Formula & Space group & System & Method & ²⁷Al C_Q [MHz] & Voronoi spin population of the atom [electrons] \\
\hline
wurtzite AlN & P63mc & S on N's site next to a vacancy of Al, charge -1, spin 1/2, about C1 symmetry, nucleus: Al with 4 N at 1.87 to 1.89 Å, 1.87 Å from the atom with the most spin & r2SCAN on HSE06 geometries & 2.96 & -0.003 \\
θ-Al2O3 & C2/m & N on O's site next to a vacancy of Al, charge -2, spin 1, on the Al site with 4 O at a mean 1.77 Å and the O site with 3 Al at a mean 1.83 Å, about Cs symmetry, nucleus: Al with 6 O at 1.84 to 1.96 Å, part of the defect, 3.53 Å from the atom with the most spin & DD-PBE0 on HSE06 geometries & 4.93 & 0.000 \\